{"compound": "InGaAlP₃", "space_group": "Cc", "system": "(010) surface, slab thickness = 17.8 Å", "method": "r²SCAN+D3(BJ)", "ionization potential [eV]": 5.54}
{"compound": "V3Ir4Al8", "space_group": "Pm-3m", "method": "GGA-PBEsol", "DOS near E_F (about ±0.4 eV) [states/eV per atom]": 0.614, "spin polarization around the Fermi energy [%]": 56.97, "largest single-site spin moment (m_max) [Bohr magnetons]": 1.762}
{"compound": "L10 CoNi", "method": "GGA-PBEsol", "total magnetic moment per atom [μ_B/atom]": 1.13, "experiment": "Co0.5Ni0.5 (alloy, fcc, Fm-3m): saturation moment per atom 1.173 μB (298 K)"}
{"compound": "Ru2NiCu", "space_group": "P2/m", "method": "r²SCAN+rVV10", "DOS near E_F (about ±0.4 eV) [states/eV per atom]": 1.196}
{"compound": "ScHfTi2Sb2", "space_group": "I4mm", "system": "Ta substituting for Ti, 1 in 10", "method": "LDA", "remark": "doubtful: it includes the strain energy of another functional's geometry", "substitution energy [eV]": 0.55}
{"compound": "CsCo₂S₂", "space_group": "I4/mmm", "system": "(101) surface, slab thickness = 10.7 Å", "method": "GGA-PBEsol", "DOS near E_F (about ±0.2 eV) [states/eV per atom]": 0.700, "spin polarization around the Fermi energy [%]": 31.96, "largest single-site spin moment (m_max) [Bohr magnetons]": 0.672}
{"compound": "MoWAu₄", "space_group": "Amm2", "method": "mBEEF", "remark": "doubtful: it includes the strain energy of another functional's geometry", "alloy formation enthalpy from the Cmcm parent compounds MoAu₂ and WAu₂ [meV/atom]": -3.250}
{"compound": "Hf₂NbVN₄", "space_group": "Cm", "method": "GGA-PBEsol", "bulk modulus [GPa]": 271}
{"compound": "NbTi₂Mo₂S₁₀", "space_group": "Cm", "method": "HSE03", "DOS near E_F (about ±0.4 eV) [states/eV per atom]": 0.348}
{"compound": "Pd₅Zn", "space_group": "P-62m", "system": "(10-10) surface, slab thickness = 4.1 Å", "method": "LDA", "E_vac − E_F [eV]": 4.75}
{"compound": "Ga₂Al₂BP₅", "space_group": "Cm", "method": "GFN1-xTB (tight binding)", "Voigt–Reuss–Hill shear modulus [GPa]": 40.62, "Hill Young's modulus E_H [GPa]": 104.0, "highest zone-center phonon frequency of the computed cell [cm⁻¹]": 562.5, "ν (Hill average)": 0.281, "Vickers hardness H_V from an empirical formula [GPa]": 6.133, "polycrystalline longitudinal sound velocity [km s⁻¹]": 6.648}
{"compound": "manganese(II) orthogermanate", "system": "(010) slab, ~14 Å thick, outermost Mn replaced by Zn", "method": "HSE", "largest single-site spin moment (m_max) [Bohr magnetons]": 4.332}